Computed values

Calculations on Ge:B (Fd-3m, [B] = 2.0×10²⁰ cm⁻³, 0.463% of Ge sites) (neutral impurities periodically arranged on sites of -43m symmetry, cell dimensions from r2SCAN for the undoped crystal) with DFT-r2SCAN (remark: not checked against measurements) yield a mean bond distance between the boron atom and its first neighbours of 2.154 Å, a shift of B away from its nominal lattice site of 0.00 Å and an average first-nearest-neighbor (1NN) distance at the host site prior to substitution of 2.458 Å.
Calculations on the reaction Co(tmeda)Cl2* → Co(CH3N(CH3)CH2CHN(CH3)CH3)Cl2* + H* on Al/Co-terminated CoAl(110) (tmeda: tetramethylethylenediamine) with rev-vdW-DF2 yield a C–H distance in the transition state, breaking bond of 1.56 Å, an absolute value of the transition-state imaginary frequency, frozen slab of 972 1/cm, a Bader charge on the adsorbate in the transition state (net) of -0.80 e and a ΔE<sub>ZPE</sub>‡ for the forward reaction of -0.17 eV.
Calculations on the gas-phase dissociative ionization e⁻ + ZnMe(NMe2) → Zn(NMe2) + CH3⁺ + 2 e⁻ with B2GP-PLYP-D3(BJ)//ωB97X-D3(BJ) (remark: not checked against measurements) yield a thermochemical threshold at 0 K of 12.93 eV.
Calculations on interstitial Hf (Hf<sub>i</sub>) diffusion in baddeleyite (zirconium dioxide) (path: the lowest for long-range travel along one line, charge +4) with DFT-r2SCAN (remark: a rival form or path lies close; not checked against measurements) yield an activation energy for migration under hydrostatic strain, volume change -1.5% of 2.359 eV, an activation energy for migration under hydrostatic strain, volume change +1.5% of 1.979 eV, an activation energy for migration under -2% biaxial strain in the (001) plane of 1.870 eV, an activation energy for migration under +2% biaxial strain in the (001) plane of 2.311 eV, an activation energy for migration with uniaxial stress along [100] giving -1% strain of 2.237 eV and an activation energy for migration with uniaxial stress along [100] giving +1% strain of 2.046 eV.
Calculations on the reaction Ru(acac)2(CO)2(g) + 2 O3(g) → Ru(s) + 12 CO(g) + 7 H2(g) (acac: acetylacetonate) with ωB97M(2) with measured sublimation enthalpies (remark: the same calculation in ωB97M-V missed its lab check) yield an enthalpy of reaction at 298 K of -5.38 eV.
With r2SCAN on r2SCAN+rVV10 geometries, we obtain for one CH4 molecule in hydrogenated amorphous carbon (a-C:H, 36 at.% H, C<sub>96</sub>H<sub>54</sub> cell) (remark: not checked against measurements; the glass is a bond-switching model; in some cells a lower path may be missing) a median permeation activation energy E<sub>P</sub> (5 cells, maximum along the most favorable pathway through the glass, measured from the free gas) of 2.74 eV and a migration barrier from the lowest-energy site to the highest saddle point on the most favorable path through the glass, median across 5 simulation cells of 2.57 eV.
Calculations on gaseous AsFBr (name: bromofluoroarsenic) with ωB97M-V//ωB97X-D3(BJ) (remark: a ground state's spin is unsure) yield an As 4p character of the added electron's orbital in the geometry-optimised anion of 87 %, a Br 4p character of the added electron's orbital in the geometry-optimised anion of 6 %, a F 2p character of the added electron's orbital in the geometry-optimised anion of 5 % and a root-mean-square radius of the excess electron's orbital at the optimized anion geometry of 1.8 Å.
With RPBE on rescaled r2SCAN geometries, we obtain for a free-standing 1.17 nm thick (001) film of molybdenum disilicide (MoSi<sub>2</sub>) in I4/mmm (atomic layers: 9, termination: Si on Mo (both surfaces), as-cut outer layer spacing: 1.29 Å, adsorbate: Cl (ordered, top surface), coverage: 9.7 atoms/nm², temperature: 300 K, current direction: [010]) (remark: not checked against measurements; the adsorbed atoms are so close that they probably repel and overlap) a ballistic Landauer conductance per unit width at μ − E<sub>F</sub> = -0.2 eV of 6.06 G₀/nm, a ballistic Landauer conductance per unit width at μ − E<sub>F</sub> = -0.1 eV of 5.38 G₀/nm, a ballistic Landauer conductance per unit width at μ − E<sub>F</sub> = +0.1 eV of 5.80 G₀/nm and a ballistic Landauer conductance per unit width at μ − E<sub>F</sub> = +0.2 eV of 6.05 G₀/nm.
With DFT-HSE06, we obtain for AuTlSb in Pna21 (r2SCAN structure, axes c < a < b) (remark: without dispersion, so weakly bound layers or chains may lie too far apart) a G/A (ballistic) across (111) of 0.102 ×10¹⁵ S/m².
With DFT-r2SCAN, we obtain for the Si_C defect near the polar-face SiO<sub>2</sub>/4H-SiC interface (SiO<sub>2</sub> on silicon-face (0001) 4H-SiC, site in the SiC 6.4 Å away from interface 1, with 4 nearest-neighbour Si) (remark: one site in one model; the same calculation in HSE06 missed its lab check) an effective correlation energy U_eff at charge state +1 of 0.40 eV.
With r2SCAN+rVV10, we obtain for an Ru_2 cluster adsorbed on the α-cristobalite SiO<sub>2</sub>(101) surface at a coverage of 4.9 single silanols/nm² (lowest-lying isomer found, unreacted with the support) (remark: this method missed its lab check; rests on an intact structure that is metastable against reacting with the surface) a per-atom energy with the bulk metal as zero of 4.63 eV and a binding energy per atom relative to free atoms (positive = bound) of 2.04 eV.
Calculations on a freestanding (100)-oriented rutile SnO<sub>2</sub> (P42/mnm) film 6 cation layers thick (relaxed in-plane lattice parameters, as-cut surface areas, clean surfaces) with r2SCAN+rVV10 (remark: not checked against measurements) yield an average bond length in cation layer 1 from the surface (averaged over both surfaces) of 2.036 Å, an average bond length in cation layer 2 from the surface (averaged over both surfaces) of 2.055 Å and an average bond length in cation layer 3 from the surface (averaged over both surfaces) of 2.056 Å.
With rev-vdW-DF2, we obtain for the reaction SiH2F* → SiHF* + H* on Si-terminated NbSi2(10-12) (remark: this method missed its lab check; further bonds break past the saddle) a forward activation barrier from the adsorbed reactant of 0.11 eV.
Calculations on the Ca<sub>i</sub> defect in calcium monosilicide (CaSi) in Cmcm with DFT-r2SCAN (remark: not checked against measurements; uses lower magnetic states in which it wasn't relaxed) yield an activation volume of migration along the c axis of 4.0 Å^3, an effective attempt frequency from the Vineyard formula, c direction of 23 THz and a magnitude of the imaginary frequency at the saddle point along c of 2.9 THz.
With scalar-relativistic r2SCAN, we obtain for a two-atom system of uncharged Ne and In in free space (lowest-energy electronic state found) an energy of the next electron configuration found above the lowest at 0.25 Å separation of 0.98 eV, an energy of the next electron configuration found above the lowest at 0.3 Å separation of 0.86 eV, an energy of the next electron configuration found above the lowest at 0.4 Å separation of 0.66 eV, an energy of the next electron configuration found above the lowest at 0.45 Å separation of 0.73 eV, an energy of the next electron configuration found above the lowest at 0.5 Å separation of 0.59 eV and an energy of the next electron configuration found above the lowest at 0.6 Å separation of 0.86 eV.
With PBEsol on rescaled r2SCAN geometries (VASP), we obtain for In on Al's site at the coherent twin boundary on (111) in aluminum (Al) in Fm-3m (remark: not checked against measurements) an E<sub>seg</sub> at the site nearest the fault plane, negative for binding of -0.051 eV.
Calculations on the reaction W(CH3NCH2)* → W* + CH3NCH2* on Si-terminated tetragonal WSi2(112) with rev-vdW-DF2 (remark: an earlier saddle may be higher) yield a W–C distance in the transition state, breaking bond of 3.20 Å, an absolute value of the transition-state imaginary frequency, frozen slab of 57 1/cm, a Bader charge on the adsorbate in the transition state (net) of -0.51 e and a ΔE<sub>ZPE</sub>‡ for the forward reaction of -0.02 eV.
Calculations on H adatom on CsCl-type RuSi(110), one per surface cell (slab supercell with a 96 Å² surface area per side) with DFT-r2SCAN (remark: not checked against measurements; a wider cell would probably scatter more) yield a share of surface-reflected electrons that conserve k∥ of 0.97 and a share of reflected electrons that change band of 0.14.
Calculations on the H<sub>i</sub>–H<sub>i</sub> center in tetragonal stannous oxide (in the q = +2 charge state) with DFT-r2SCAN (remark: such values missed their lab check) yield a ΔE<sub>B</sub>(O 1s) w.r.t. perfect bulk (initial-state approx., 1 atom, 0.8 Å from defect center) of 0.97 eV, a ΔE<sub>B</sub>(O 1s) w.r.t. perfect bulk (initial-state approx., 1 atom, 2.0 Å from defect center) of 1.26 eV, a ΔE<sub>B</sub>(O 1s) w.r.t. perfect bulk (initial-state approx., 1 atom, 2.3 Å from defect center) of 0.30 eV, a ΔE<sub>B</sub>(O 1s) w.r.t. perfect bulk (initial-state approx., 1 atom, 2.9 Å from defect center) of 0.23 eV, a ΔE<sub>B</sub>(O 1s) w.r.t. perfect bulk (initial-state approx., 1 atom, 3.1 Å from defect center) of 0.58 eV and a ΔE<sub>B</sub>(O 1s) w.r.t. perfect bulk (initial-state approx., 1 atom, 3.4 Å from defect center) of 0.41 eV.
With a collision-limit estimate on ωB97M(2)//PBE0-D3(BJ), we obtain for the gas-phase reaction NbFCl4 → NbCl4 + F (remark: not checked against measurements) a log10 k<sub>∞</sub> (s⁻¹), upper bound, 200 °C of -31.1, a log10 k<sub>∞</sub> (s⁻¹), upper bound, 300 °C of -22.7 and a log10 k<sub>∞</sub> (s⁻¹), upper bound, 400 °C of -16.7.
With LAK on r2SCAN geometries, we obtain for a Zn atom (bonded to 4 O; to 5 O without the defect; 2.48 Å from the defect) at an O vacancy holding two H (charge +2; as one H on metal and a hydroxyl; the missing O was bonded to 2 In, 1 Ga and 1 Zn; nearest metals Ga at 2.0 Å, In at 2.2 Å, Zn at 2.5 Å, In at 2.5 Å and Zn at 3.2 Å) in amorphous InGaZnO<sub>4</sub> (a-InGaZnO<sub>4</sub>) (remark: such values missed their lab check; a learned potential made the glass) a ⁶⁷Zn C_Q of 30.4 MHz.
With LAK, we obtain for HfSiSe in P4/nmm (r2SCAN structure) a G/A (ballistic) across (001) of 0.0753 ×10¹⁵ S/m², a G/A (ballistic) across (100) of 0.304 ×10¹⁵ S/m², a G/A (ballistic) across (110) of 0.276 ×10¹⁵ S/m², a G/A (ballistic) across (101) of 0.288 ×10¹⁵ S/m² and a G/A (ballistic) across (111) of 0.269 ×10¹⁵ S/m².
With DFT-r2SCAN, we obtain for Fe migration by the interstitial mechanism in TiSi2 in Fddd (axes a < b < c) a Bader charge on Fe in the most stable configuration of -1.82 e, a magnetic moment of Fe in the lowest-energy state of 0.0 μB, a defect relaxation volume in the ground state of 16.7 Å^3, a d<sub>min</sub>(Fe-Si) in the lowest-energy configuration of 2.06 Å and a d<sub>min</sub>(Fe-Ti) in the lowest-energy configuration of 2.49 Å.
With B3LYP-D4/C-PCM with no outer waters, we obtain for [La(C<sub>6</sub>H<sub>4</sub>O<sub>2</sub>)(H<sub>2</sub>O)<sub>7</sub>]+ in aqueous media (capped square antiprismatic, singlet, ligand bound by 2 phenolic O; ligand, in any protonation state: catecholate) a maximum harmonic vibrational wavenumber of 3842 1/cm.
Calculations on the gas-phase oxidative addition Ir(MeCp) + H2O → IrH(MeCp)(OH) with transition-state theory with Eckart tunneling on CCSD(T)//ωB97X-D3(BJ) (remark: the same calculation in ωB97M-V missed its lab check on rates; needs a change of spin, so may be far slower; overstated, as the saddle lies below the reactants; may be far slower at low pressure; strong spin-orbit coupling is left out; its basis overbinds saddles with such heavy atoms, so the barrier is probably too low) yield a log10(k<sub>∞</sub>/cm³ molecule⁻¹ s⁻¹) at 100 °C on the singlet surface of -9.3, a log10(k<sub>∞</sub>/cm³ molecule⁻¹ s⁻¹) at 200 °C on the singlet surface of -9.2, a log10(k<sub>∞</sub>/cm³ molecule⁻¹ s⁻¹) at 300 °C on the singlet surface of -9.2 and a log10(k<sub>∞</sub>/cm³ molecule⁻¹ s⁻¹) at 400 °C on the singlet surface of -9.3.
With optB88-vdW//rev-vdW-DF2, we obtain for iPr-dad adsorbed on Si-terminated NiSi2(111) (iPr-dad: 1,4-diisopropyl-1,4-diazabutadiene) (remark: the same calculation in rev-vdW-DF2 missed its lab check) a surface binding energy of the adsorbate, E<sub>b</sub> (negative if bound) of -2.84 eV and an E<sub>f</sub> [CH<sub>4</sub>(g)/NH<sub>3</sub>(g)/H<sub>2</sub>(g) reference] of 5.35 eV.
Calculations on the gas-phase reaction BMe3(SMe2) → BMe3 + Me2S with ωB97M-V//PBE0-D3(BJ) (remark: this method missed its lab check) yield a ΔH<sub>diss</sub>(298 K) of the bond of 30.3 kJ/mol, a ΔG<sub>rxn</sub> at 298 K and 1 bar of -24 kJ/mol, a ΔG<sub>rxn</sub> at 500 K and 1 bar of -58 kJ/mol and a ΔG<sub>rxn</sub> at 700 K and 1 bar of -91 kJ/mol.
Calculations on the reaction Si-N + H2O → Si-OH + H-N of one molecule with one Si-N bond in amorphous SiBCN with 8 at.% H (Si<sub>28</sub>B<sub>24</sub>N<sub>54</sub>C<sub>8</sub>H<sub>10</sub> model) (at one 1.86 Å bond picked for a low transition state, with the attacked Si bonded to 3 N and 1 C, and the leaving N to 3 Si at angles of 107° and 119° to the bond, at the transition state) with r2SCAN+rVV10 (remark: the glass is a bond-switching model) yield an imaginary frequency ν‡ with the rest of the glass network frozen of 1058 1/cm, a Si–N distance (attacked atom to leaving atom) of 2.09 Å, a Si(attacked)–O(molecule) distance of 1.86 Å, an O(molecule)–H(transferred) distance of 1.17 Å and a distance between the leaving-group nitrogen and the transferring hydrogen of 1.36 Å.
With DFT-HSE06, we obtain for an adatom of Sn on free-standing monolayer h-BN (remark: such sites, shapes and spins missed their lab check) a net spin magnetic moment (q = 0) of 2 μB, a nearest-neighbor distance of the Sn atom (to N) in the 0 charge state of 2.72 Å, a net Bader charge of Sn in the 0 charge state of 0.03 e and a net spin magnetic moment (q = -1) of 3 μB.
With B2GP-PLYP-D3(BJ)//ωB97X-D3(BJ), we obtain for the gas-phase dissociative ionization e⁻ + SO2Br2 → SOBr2 + O⁺ + 2 e⁻ (remark: not checked against measurements) a thermochemical threshold at 0 K of 17.50 eV.
With DFT-PBEsol, we obtain for a single Ru adatom on clean MgO(100) (remark: the same calculation in r2SCAN+rVV10 missed its lab check on barriers) an adatom migration barrier for hopping in the most favorable direction of 0.568 eV.
Calculations on the gas-phase reaction Al(CH3CH(CH3)O)(CH3)2 + SiH3OH → Al(CH3CH(CH3)O)(OSiH3)(CH3) + CH4 (second reactant: a molecular model of a lone silanol, in its smallest model; surface modeled: silica) with ωB97M-V//ωB97X-D3(BJ) (remark: not checked against measurements) yield an enthalpy change from reactants to products at 298 K of -166.8 kJ/mol, a ΔG<sub>r</sub> at 1 bar and 100 °C of -149.9 kJ/mol, a ΔG<sub>r</sub> at 1 bar and 200 °C of -144.6 kJ/mol, a ΔG<sub>r</sub> at 1 bar and 300 °C of -139.0 kJ/mol and a ΔG<sub>r</sub> at 1 bar and 400 °C of -133.2 kJ/mol.